DFT results

Q: What does r2SCAN meta-GGA give for amorphous 59.1HfO2-13.6Al2O3-27.3ZrO2 (mol%) (remark: a learned potential made the glass)?
A: The static dielectric constant is 18.1.

Q: What does r2SCAN with HSE06's shift give for amorphous 50Al2O3-50Bi2O3 (mol%) (remark: a learned potential made the glass)?
A: The calculated Tauc gap is 3.55 eV and the refractive index at 633 nm is 2.113.

Q: What does r2SCAN with HSE06's shift give for amorphous 22.7In2O3·39.3SnO2·38ZnO (remark: a learned potential made the glass)?
A: The refractive index at 633 nm is 2.112.

Q: What does r2SCAN with HSE06's shift give for a-Zr0.72Hf0.19Al0.09O0.978N0.652 (remark: a learned potential made the glass)?
A: The calculated Tauc gap is 3.18 eV and the refractive index at 633 nm is 2.470.

Q: What does r2SCAN+rVV10 give for a-C70H30 (mass density 2.452 g cm⁻³) (remark: a learned potential made the glass)?
A: The Young's modulus is 354 GPa, the mean coordination is 3.54, the mean bond length is 1.497 Å, the formation energy is 0.311 eV/atom and the pressure is 16 GPa.

Task: estimate the r2SCAN+rVV10 result for amorphous C58H32Si10 at 2.470 g/cm³ (remark: a learned potential made the glass).
Answer: Young's modulus 244 GPa, mean coordination 3.67, mean bond length 1.642 Å, formation energy 0.311 eV/atom and pressure 14 GPa

Q: What does r2SCAN meta-GGA give for a-As27Sb13Se60 (remark: a learned potential made the glass)?
A: The static dielectric constant is 15.2.

Task: estimate the r2SCAN with HSE06's shift result for a-Si0.42Al0.23Zr0.23B0.12O0.838N0.658 (remark: a learned potential made the glass).
Answer: calculated Tauc gap 3.74 eV and refractive index at 633 nm 1.973

Q: What does r2SCAN meta-GGA give for amorphous 62.6SnO2·25.7ZnO·11.7In2O3 (remark: a learned potential made the glass)?
A: The static dielectric constant is 14.7.

Task: estimate the r2SCAN+rVV10 result for amorphous 88.7HfO2-8.2SiO2-3.1Al2O3 (mol%) (remark: a learned potential made the glass).
Answer: density 8.589 g/cm³, Young's modulus 141 GPa, mean coordination of the cations 6.13, mean bond length 2.069 Å and formation energy -3.63 eV/atom

Q: What does r2SCAN+rVV10 give for amorphous 54SiO2-39BaO-7MgO (mol%) (remark: a learned potential made the glass)?
A: The density is 3.960 g/cm³, the Young's modulus is 56.9 GPa, the mean coordination of the cations is 5.47, the mean bond length is 2.303 Å and the formation energy is -3.16 eV/atom.

Q: What does r2SCAN meta-GGA give for amorphous 58.5SiO2-17La2O3-24.6TiO2 (mol%) (remark: a learned potential made the glass)?
A: The static dielectric constant is 13.1.

Q: What does r2SCAN+rVV10 give for a-Sb32Ge13Te55 (remark: a learned potential made the glass)?
A: The density is 5.771 g/cm³, the Young's modulus is 21.7 GPa, the mean coordination is 2.68, the mean bond length is 2.836 Å and the formation energy is 0.0224 eV/atom.

Q: What does r2SCAN with HSE06's shift give for a-In20Ge8Te72 (remark: a learned potential made the glass)?
A: The refractive index at 1550 nm is 4.004.

Q: What does r2SCAN with HSE06's shift give for a-Ge5Se63S32 (remark: a learned potential made the glass)?
A: The refractive index at 1550 nm is 2.415.

Q: What does r2SCAN with HSE06's shift give for amorphous 33SiO2-30.7SrO-13.6B2O3-22.7TiO2 (mol%) (remark: a learned potential made the glass)?
A: The calculated Tauc gap is 4.28 eV and the refractive index at 633 nm is 1.722.

Q: What does r2SCAN with HSE06's shift give for amorphous Si93B7 oxynitride with 65% N (remark: a learned potential made the glass)?
A: The calculated Tauc gap is 4.74 eV and the refractive index at 633 nm is 1.851.

Task: estimate the r2SCAN+rVV10 result for amorphous Al34Hf33Si33 oxynitride with 6% N (remark: a learned potential made the glass).
Answer: density 5.170 g/cm³, Young's modulus 128 GPa, mean coordination of the cations 4.91, mean bond length 1.892 Å and formation energy -3.14 eV/atom

Task: estimate the r2SCAN with HSE06's shift result for amorphous 59B2O3-31.4Al2O3-9.5ZrO2 (mol%) (remark: a learned potential made the glass).
Answer: calculated Tauc gap 5.49 eV and refractive index at 633 nm 1.574

Q: What does r2SCAN with HSE06's shift give for amorphous 57.7SiO2-15.3B2O3-19.6ZnO-7.4La2O3 (mol%) (remark: a learned potential made the glass)?
A: The refractive index at 633 nm is 1.623.

Task: estimate the r2SCAN+rVV10 result for amorphous C78H22 at 2.392 g/cm³ (remark: a learned potential made the glass).
Answer: Young's modulus 317 GPa, mean coordination 3.36, mean bond length 1.471 Å, formation energy 0.379 eV/atom and pressure 9.1 GPa

Q: What does r2SCAN meta-GGA give for amorphous Si72Y28 oxide (remark: a learned potential made the glass)?
A: The static dielectric constant is 7.26.

Q: What does r2SCAN+rVV10 give for a-Ge36Sb34Te30 (remark: a learned potential made the glass)?
A: The density is 5.750 g/cm³, the Young's modulus is 35.0 GPa, the mean coordination is 3.18, the mean bond length is 2.727 Å and the formation energy is 0.0975 eV/atom.

Q: What does r2SCAN+rVV10 give for amorphous La66Ba34 oxide (remark: a learned potential made the glass)?
A: The density is 5.756 g/cm³, the Young's modulus is 54.4 GPa, the mean coordination of the cations is 5.82, the mean bond length is 2.520 Å and the formation energy is -3.37 eV/atom.

Task: estimate the r2SCAN with HSE06's shift result for amorphous Ta56La44 oxide (remark: a learned potential made the glass).
Answer: calculated Tauc gap 5.05 eV and refractive index at 633 nm 2.056

Q: What does r2SCAN meta-GGA give for amorphous In90Si10 oxide (remark: a learned potential made the glass)?
A: The static dielectric constant is 15.9.

Task: estimate the r2SCAN with HSE06's shift result for amorphous 45.5B2O3-19.8Al2O3-19.8GeO2-14.9SiO2 (mol%) (remark: a learned potential made the glass).
Answer: calculated Tauc gap 6.25 eV and refractive index at 633 nm 1.512

Task: estimate the r2SCAN with HSE06's shift result for a-Sb41Te47S12 (remark: a learned potential made the glass; this method failed a lab check: Tauc gap, between like materials).
Answer: calculated Tauc gap 0.805 eV

Q: What does r2SCAN+rVV10 give for amorphous Si34Ge30S36 (remark: a learned potential made the glass)?
A: The density is 3.087 g/cm³, the Young's modulus is 56.3 GPa, the mean coordination is 3.27, the mean bond length is 2.323 Å and the formation energy is -0.179 eV/atom.

Q: What does r2SCAN+rVV10 give for amorphous 55Al2O3-45La2O3 (mol%) (remark: a learned potential made the glass)?
A: The density is 4.795 g/cm³, the Young's modulus is 97.5 GPa, the mean coordination of the cations is 5.47, the mean bond length is 2.189 Å and the formation energy is -3.48 eV/atom.

Task: estimate the r2SCAN+rVV10 result for a-Hf0.92Si0.08O1.66N0.226 (remark: a learned potential made the glass).
Answer: density 9.191 g/cm³, Young's modulus 152 GPa, mean coordination of the cations 6.15, mean bond length 2.091 Å and formation energy -3.40 eV/atom

Task: estimate the r2SCAN meta-GGA result for a-B0.53Al0.31Si0.16O0.926N0.436 (remark: a learned potential made the glass).
Answer: static dielectric constant 5.80